- Cu6AgIn (space group P-6m2): r²SCAN C11 178 GPa, C12 121 GPa, C13 91.8 GPa, C33 231 GPa, C44 36.0 GPa
- cubic Ca1 Cs4 O12 U3 (space group Im-3m): r²SCAN EFG tensor eigenvalue Vzz for Cs 5.90 ×10²¹ V/m², EFG asymmetry (Cs) 0.00, magnitude of e²qQ/h at the Cs site 0.489 MHz, highest-frequency Cs NQR line 0.105 MHz, EFG tensor eigenvalue Vzz for Ca 0.00 ×10²¹ V/m², EFG tensor eigenvalue Vzz for U 27.2 ×10²¹ V/m²
- MnNiRuAl (space group F-43m): r²SCAN ⟨V_Bader⟩(Mn) 10.3 Å^3, ⟨V_Bader⟩(Ni) 14.0 Å^3, ⟨V_Bader⟩(Ru) 20.6 Å^3, ⟨V_Bader⟩(Al) 5.8 Å^3
- Mn2Ga2Ge (space group C2/m): r²SCAN manganese 3d occupation number per atom 5.8, centroid of the occupied Mn 3d PDOS (EF = 0) -2.65 eV, gallium 4s occupation number per atom 1.2, centroid of the occupied Ga 4s PDOS (EF = 0) -6.80 eV, gallium 4p occupation number per atom 2.2, centroid of the occupied Ga 4p PDOS (EF = 0) -3.77 eV
- rhombohedral Li3 Ni3 Sn2 (space group R3m): r²SCAN Ni 3d PDOS at EF (states/eV/Ni atom) 0.66, Sn 5s PDOS at EF (states/eV/Sn atom) 0.038, Sn 5p PDOS at EF (states/eV/Sn atom) 0.47
- monoclinic calcium magnesium tungstate (space group C2/m): r²SCAN E_form -2.99 eV atom⁻¹
- monoclinic F6 K2 Na1 Pu1 (space group P21/c): r2SCAN+U potassium 3p occupation number per atom 6.0, band center ε_3p − E_VBM of occupied K states -13.76 eV, plutonium 6d occupation number per atom 0.9, band center ε_6d − E_VBM of occupied Pu states -5.57 eV, plutonium 5f occupation number per atom 5.2, band center ε_5f − E_VBM of occupied Pu states -0.40 eV
- Ba2LaCu5S6 (space group C2/m): r²SCAN EFG tensor eigenvalue Vzz for Ba -1.65 ×10²¹ V/m², EFG asymmetry (Ba) 0.36, magnitude of e²qQ/h at the Ba site 9.41 MHz, highest-frequency Ba NQR line 4.81 MHz, EFG tensor eigenvalue Vzz for La 3.28 ×10²¹ V/m², EFG asymmetry (La) 0.10
- orthorhombic Ca4 Ge3 Pd1 (space group Pmm2): r²SCAN R(450 nm) 45 %, R(550 nm) 47 %, R(633 nm) 42 %, R(650 nm) 42 %
- tetragonal Al1 Cu1 Pd6 (space group P4/mmm): r²SCAN CIE 1976 lightness 84, CIELAB a* (+ red, − green) -1, b* 6, CIELAB chroma 6
- orthorhombic In1 Mg2 Pd5 (space group Pbam): r²SCAN plasma frequency ωp 4.56 eV, RMS Fermi velocity 7.91 ×10⁵ m/s, ρ·λ 19.6 ×10⁻¹⁶ Ω m², lowest plasma frequency ωp 4.37 eV, plasma frequency along the direction where it is highest 4.88 eV, ρλ product along the best axis 18.3 ×10⁻¹⁶ Ω m²
- hexagonal Ti1 Zn6 Zr2 (space group P6/mmm): r²SCAN net spin moment 0.00 Bohr magnetons per atom